{"compound": "CsZnCdBO3Cl2", "space_group": "R3", "method": "LDA", "hole conductivity effective mass (directional harmonic mean) [m_e]": 2.326, "Hill shear modulus [GPa]": 10.19, "Young's modulus (Voigt–Reuss–Hill average) [GPa]": 27.81, "maximum phonon frequency at Γ (simulation cell) [cm⁻¹]": 1257, "mixing energy relative to CsZn2BO3Cl2 and CsCd2BO3Cl2 in the R32 structure [meV/atom]": -0.195, "ν_VRH": 0.364}
{"compound": "Fr2RbH3", "space_group": "I4/mmm", "method": "PBEsol", "hole conductivity effective mass (directional harmonic mean) [m_e]": 0.576, "Hill shear modulus [GPa]": 7.92, "Young's modulus (Voigt–Reuss–Hill average) [GPa]": 18.86, "C11 [GPa]": 19.93, "C12 [GPa]": 7.99}
{"compound": "Ga2AlNP2", "space_group": "I-4m2", "method": "MN15-L", "hole conductivity effective mass (directional harmonic mean) [m_e]": 0.335}
{"compound": "Cd4MgHgSe5Te", "space_group": "Cm, #8", "method": "r2SCAN+D3(BJ)", "hole conductivity effective mass (directional harmonic mean) [m_e]": 0.264}